First-principles data

With PBE0-D3(BJ), we obtain for gaseous TiI an energy of the broken-symmetry doublet relative to the quartet of 56.0 kJ/mol.
With r2SCAN + transition-state theory with r2SCAN vibrations, we obtain for a Hf vacancy defect in HfSi2 (hafnium disilicide) [#63] (remark: this method missed its lab check on diffusion in compounds; a lower path may exist) a log10 of the defect's own diffusion coefficient in cm²/s at 300 °C (along b) of -53.4.